{"compound": "Co3 O4", "space_group": "#141", "system": "In dopant on a Co site (In_Co) (6-fold site), sublattice concentration 1/12", "method": "rSCAN", "highest spin moment of any atom [μ_B]": 2.533}
{"compound": "O5 Sn1 W1", "space_group": "#8", "method": "GGA-PBEsol", "CBM effective mass [m_0]": 1.65}
{"compound": "Cu1 I1", "space_group": "#156", "system": "nanosheet, 4-layer slab", "method": "PBE+D3(BJ)", "remark": "doubtful", "electron affinity χ [eV]": 3.07, "observed": "Cu1 I1 (F-43m): electron affinity = 3 eV"}
{"compound": "Cd3 Hg1 S2 Se2", "space_group": "#6", "method": "GGA-PBE", "mean atomic volume [Å^3/atom]": 28.0}
{"compound": "TaSiC2", "space_group": "P63mc", "system": "(10-10) surface, 8.4 Å film", "method": "MACE-MPA-0 (machine-learned potential)", "E_surf [J m-2]": 1.46}
{"compound": "O4 Re1 W1", "system": "nanosheet", "method": "GGA-PBE", "electronic density of states near the Fermi level (within about 0.4 eV) [states/eV per atom]": 0.374}
{"compound": "half-Heusler HfNiSn", "space_group": "F-43m", "system": "(110) surface, 10.8 Å film", "method": "GGA-PBE", "E_surf [J m-2]": 1.89}
{"compound": "Mo2 S5 Se3 Sn1 Ta1", "space_group": "#156", "method": "PBE+D3(BJ)", "computed E_gap [eV]": 0.00}
{"compound": "MgCdSn2O6", "space_group": "R3", "method": "SevenNet-0 (machine-learned potential)", "mean atomic volume [Å^3/atom]": 12.5}
{"compound": "Mn1 Sb1", "space_group": "#194", "method": "GGA-PBEsol", "net spin moment [Bohr magnetons per atom]": 1.51, "observed": "saturation moment per atom = 1.75 μB"}
{"compound": "Nb1 P3 Ta2(101̄0) slab", "space_group": "#189", "system": "film thickness 19.7 Å", "method": "r²SCAN", "electronic density of states near the Fermi level (within about 0.2 eV) [states/eV per atom]": 0.268}
{"compound": "MnCoS2", "space_group": "P-3m1", "method": "GGA-PBEsol", "mean atomic volume [Å^3/atom]": 12.4}
{"compound": "CdHgSSe", "space_group": "R3m", "system": "(11-20) surface, 8.5 Å film", "method": "PET-OMat-S (machine-learned potential)", "E_surf [J m-2]": 0.20}
{"compound": "As5 In6 Sb1", "space_group": "#156", "system": "S dopant on an As site (S_As) (site 1 of 5), sublattice concentration 1/15", "method": "SevenNet-0+D3(BJ) (machine-learned potential)", "substitutional energy [eV]": -0.56}
{"compound": "Pb5Sn2S4Se3", "space_group": "C2", "system": "neutral S vacancy (site 4 of 4), 28-atom cell", "method": "r2SCAN+rVV10", "computed ε(lowest unoccupied) − ε(highest occupied) [eV]": 0.046}
{"compound": "Ge5 Si3", "space_group": "#156", "method": "GFN1-xTB (tight binding)", "computed largest E_g near the Fermi energy [eV]": 0.221, "computed ε(lowest unoccupied) − ε(highest occupied) [eV]": 0.221}